Computed values

1. B(11-20) covered by Cu3Al(100), fit 3: r²SCAN+rVV10 with HSE06 band edges (remark: this method failed a lab check: a barrier's change between two metals on one substrate) n-type barrier height 1.97 eV, p-type barrier height 0.0796 eV
2. Fm-3m CaF2(110) on Pmc21 InGaN2(100) [wurtzite (11-20)]: r²SCAN+rVV10 work of separation 0.858 J/m^2, shortest film–substrate distance 1.93 Å, interfacial dipole -2.51 eV
3. P63/mmc Na3P(0001) on P63/mmc BN(0001): r²SCAN+rVV10 work of separation 0.241 J/m^2, shortest film–substrate distance 3.04 Å, interfacial dipole 0.371 eV
4. TiSe2(0001) deposited on MoP2(010): r²SCAN+rVV10 work of separation 0.354 J/m^2, shortest film–substrate distance 2.98 Å, ΔΦ (TiSe2 relative to MoP2) 0.532 eV
5. Sc2Ti5B8C3 (space group P-3m1): r²SCAN+rVV10 volume 10 Å3/atom
6. α-quartz SiO2 (space group P3221): r²SCAN ΔHf -3.0 eV atom⁻¹; vs experiment: formation enthalpy = -910.94 kJ/mol (alpha quartz)
7. CaO(100) grown on Rb2PtS2(001): r²SCAN+rVV10 with HSE06 band edges valence band lineup (CaO measured from Rb2PtS2) -1.34 eV, conduction band lineup (CaO measured from Rb2PtS2) 1.56 eV
8. MgWO4(010) grown on NiWO4(010): r²SCAN+rVV10 with HSE06 band edges valence band lineup (MgWO4 measured from NiWO4) -0.743 eV, conduction band lineup (MgWO4 measured from NiWO4) 0.184 eV
9. junction between GaAs and ZnSe, (110) orientation, at the in-plane lattice constant of GaAs: HSE06 + SOC valence band lineup (GaAs measured from ZnSe) 0.945 eV, theoretical Eg(GaAs) 1.30 eV, theoretical Eg(ZnSe) 2.32 eV; vs experiment: the interface of GaAs with ZnSe: valence band offset = 1 eV (GaAs's edge is the higher, approximate value)
10. Mo0.5W0.5Se2 on HfSeS: HSE06 with r²SCAN's spin-orbit shift theoretical Eg(HfSeS) 1.41 eV, theoretical Eg(Mo0.5W0.5Se2) 1.76 eV
11. junction between InAs1−xPx (x = 0.5625) and InAs1−xPx (x = 0.75), (001) orientation, at the in-plane lattice constant of InP: HSE06 + SOC conduction band lineup (InAs0.25P0.75 measured from InAs0.4375P0.5625) 0.0838 eV, valence band lineup (InAs0.4375P0.5625 measured from InAs0.25P0.75) 0.113 eV, theoretical Eg(InAs0.4375P0.5625) 0.896 eV, theoretical Eg(InAs0.25P0.75) 1.09 eV
12. ZnSbP (space group P41212): r²SCAN misfit strain for the best symmetry-preserving match to Si(001) 0.7 %, minimum matching area on Si(001) within 2% lattice mismatch 30 Å², epitaxial strain on Si(001) (best simple symmetry-preserving lattice match) 0.7 %, lattice mismatch strain with Si(001) at the best simple match 0.7 %
13. ZrS2 on Mo0.5W0.5Se2: r²SCAN+rVV10 with HSE06 band edges (remark: this method failed a lab check: barrier for holes) valence band lineup (Mo0.5W0.5Se2 measured from ZrS2) 1.48 eV
14. W5Si3(100) deposited on AlGaN2(010) [wurtzite (10-10)]: r²SCAN+rVV10 shortest film–substrate distance 1.91 Å, interfacial dipole 0.113 eV
15. Pa-3 SrN2O6(100) on R-3m Ba2NF(10-14): r²SCAN+rVV10 with HSE06 band edges valence band lineup (SrN2O6 measured from Ba2NF) -4.37 eV, conduction band lineup (SrN2O6 measured from Ba2NF) -0.427 eV
16. TiN(100) deposited on NdS(100): r²SCAN+rVV10 work of separation 0.872 J/m^2, shortest film–substrate distance 2.78 Å, ΔΦ (TiN relative to NdS) 0.562 eV